Rb2TaBr4Cl2 [C2/m] was studied in r2SCAN+rVV10, where its electric field gradient (EFG) V_zz at chlorine nuclei equals 6.82 ×10²¹ V/m², its η of the EFG at Cl equals 0.29, its magnitude of the Cl quadrupole coupling constant equals 13.5 MHz and its highest zero-field quadrupole resonance frequency of the Cl nuclei equals 6.84 MHz.